DFT results

r2SCAN+SOC predicts that MgHf2Ir (Fm-3m, No. 225) has an E_form of -0.39 eV/atom.
r²SCAN gives thallous selenide (P-3m1, No. 164) (on the lattice of In2Se) a calculated band gap of 0.00 eV.
r²SCAN gives Cu2ZnCl4 (I-42m, No. 121) (remark: without LO-TO splitting) a highest Γ-point phonon frequency of 284 cm⁻¹.
PET-OMat-S (machine-learned potential) predicts that LaAg2Ga2 (I4/mmm, No. 139) (remark: without LO-TO splitting) has a highest Γ-point phonon frequency of 215 cm⁻¹.
HSE predicts that SnTiGe2Te2 (P4mm) has an E_form of -0.16 eV/atom.
HSE gives TiNbAl (P63/mmc, No. 194) a bulk modulus K of 152 GPa.
HSE12s gives LuNi4Ge (F-43m) a lowest q = 0 optical phonon frequency ν_opt (minus sign if imaginary) of 54.20 cm⁻¹.
r²SCAN predicts that SrAg2Te2 (I4/mmm, No. 139) has a harmonic average of the effective mass of holes over crystal directions of 0.441 m₀.
r²SCAN gives MnInAl (P42/mmc) (remark: not the ground state; doubtful; without LO-TO splitting) a highest Γ-point phonon frequency of 295 cm⁻¹.
PBEsol+DMFT gives Co2HfSi2 (I4/mmm, No. 139) (+2.4% shear strain between [100] and [001]) a calculated band gap of 0.00 eV.
SCAN predicts that rock-salt MgSe (Fm-3m) (+3% biaxial strain in the (110) plane) has an E_strained − E_unstrained of 15.62 meV/atom and a mean biaxial stress (tension positive) of 4.014 GPa.
r²SCAN predicts that MgZn5S3Se3 (P3m1, No. 156) (-1.2% biaxial strain in the (0001) plane) has a static dielectric constant κ of 8.4.
GGA-PBEsol predicts that ZnTaVO6 (P1, No. 1) has a shear modulus (VRH average) of 19.70 GPa, a Young's modulus (Voigt–Reuss–Hill average) of 47.81 GPa, a Γ-point frequency of the computational cell's topmost phonon branch of 972.6 cm⁻¹, a Poisson's ratio from the Hill-averaged bulk and shear moduli of 0.214, a v_L (polycrystal) of 3.257 km s⁻¹ and a transverse sound velocity v_t of the polycrystalline aggregate of 1.965 km s⁻¹.
PET-OMat-S (machine-learned potential) predicts that ZrNbAl4 (F-43m, No. 216) (+1% biaxial strain in the (001) plane, other dimensions held) (remark: without LO-TO splitting) has a highest Γ-point phonon frequency of 490 cm⁻¹.
HSE gives HfTaNbC3 (Imm2, No. 44) (-1.5% uniaxial strain along [100], other dimensions held) a calculated band gap of 0.00 eV.
HSE predicts that AgNaCdSiS4 (I-4, No. 82) has an electron effective mass m* of 0.26 m₀.